Task: estimate the r2SCAN result for Cd₂HgMg₃Te₆ [P3m1, No. 156].
Answer: lattice parameter along the a axis 4.613 Å and c lattice constant 22.50 Å

Q: What does HSE03 give for BiMg₅ (101̄0) [R32, No. 155] (4.8 Å film)?
A: The calculated band gap is 0.0 eV.

Task: estimate the HSE12 result for KNa₂P (010) [Pmmn, No. 59] (16.0 Å film) (remark: doubtful: it includes the strain energy of another functional's geometry).
Answer: specific surface energy 0.3 J m⁻²

Q: What does r2SCAN give for Ba₂NiRh (112̄0) [R3m, No. 160] (4.2 Å film)?
A: The DOS near EF (about ±0.2 eV) is 0.683 states/eV per atom, the spin polarisation in the vicinity of the Fermi level is -16.94 % and the maximum atom-resolved spin moment is 0.674 μB.

Task: estimate the r²SCAN+rVV10 result for ordered V₂In₀.₅Ga₀.₅C (112̄0) [P6̄m2, No. 187] (7.4 Å film).
Answer: electron work function 3.9 eV

Task: estimate the LAK result for the As_In defect in L12 InPt₃ [Pm3̄m, No. 221] (25% As).
Answer: DOS near EF (about ±0.4 eV) 0.601 states/eV per atom

Task: estimate the optB88-vdW result for the Nᵢ⁰ defect in TaW₂ [I4/mmm, No. 139] (27-atom cell).
Answer: DOS near EF (about ±0.4 eV) 0.387 states/eV per atom

Q: What does PET-OMat-S (machine-learned potential) give for the N_C defect in C₂PtTi₃ [P6₃/mmc, No. 194] (1 in 16)?
A: The ΔE_sub is -1.9 eV.

Task: estimate the PBEsol result for CoCrV₂ (110) [P4/mmm, No. 123] (8.1 Å film).
Answer: total magnetic moment per atom 0.0 μ_B/atom

Task: estimate the MACE-MPA-0 (machine-learned potential) result for As₃GeInZn [Cm, No. 8] (remark: without LO-TO splitting).
Answer: top zone-centre optical mode 243 cm^-1

Task: estimate the HSE06 result for Ca₄LaSe₅ (001) [I4/mmm, No. 139] (14.8 Å film).
Answer: calculated band gap 0.0 eV

Q: What does HSE06 give for the (010) surface of SrSbO2Cl [P21/m] (6.2 Å film)?
A: The calculated lowest direct bandgap is 4.549 eV.

Task: estimate the r2SCAN result for AuBaRhSr₃ [Pmm2, No. 25].
Answer: DOS near EF (about ±0.4 eV) 0.476 states/eV per atom

Task: estimate the r2SCAN result for copper zinc silicon selenide [Fmm2, No. 42].
Answer: calculated band gap 0.8 eV
In the lab, Cu2ZnSiSe4 (wurtz-stannite, Pmn21) shows a band gap of 2.2 eV (indirect, E parallel to c, extrapolated to 0 K).

Q: What does PBEsol give for AuCuO₂ (101̄0) [P6₃/mmc, No. 194] (5.2 Å film)?
A: The total magnetic moment per atom is 0.0 μ_B/atom.

Q: What does PET-OMAD-S+D3(BJ) (machine-learned potential) give for Br₅ClLi₄Rb₂ [C2, No. 5]?
A: The transverse sound velocity vt of the polycrystalline aggregate is 1.885 km/s and the Debye temperature from elastic constants is 215.4 K.

Task: estimate the r2SCAN result for Ga substituting for Zn (site 1 of 3) in HgZn5Te6 [R3] (1 in 10).
Answer: lattice parameter along the a axis 7.613 Å, c lattice constant 21.55 Å, average distance from the impurity site to the 4 nearest atoms 2.783 Å and volume change per atom 1.559 %

Q: What does GAM give for Ga₂O₇Ti₂ [P2₁/c, No. 14] (remark: doubtful)?
A: The average electron effective mass is 3.27 m_0.

Task: estimate the PBEsol result for Ag₅Ti₂ [I4/mmm, No. 139] (remark: without LO-TO splitting).
Answer: top zone-centre optical mode 301 cm^-1

Task: estimate the vdW-DF3-opt2 result for a neutral In vacancy (site 1 of 2) in In3AlAs4 [I-42m] (40-atom cell, from the pure elements) (remark: doubtful: it includes the strain energy of another functional's geometry).
Answer: defect formation energy 3.1 eV

Q: What does r2SCAN give for Ag₃Al₂Au₃ (101̄0) [P6̄2m, No. 189] (18.8 Å film)?
A: The electron work function is 4.6 eV.

Task: estimate the PET-MAD-S 1.6 (machine-learned potential) result for Mg2Cd3Se2Te3 [Cm].
Answer: bulk modulus B0 41 GPa

Task: estimate the r2SCAN result for ordered Ge₀.₉Si₀.₁ [I4̄, No. 82].
Answer: lattice parameter along the a axis 8.924 Å and c lattice constant 5.647 Å

Task: estimate the PET-OMat-S (machine-learned potential) result for CoMg₄ [Pm3̄m, No. 221].
Answer: volume per atom 22 Å3/atom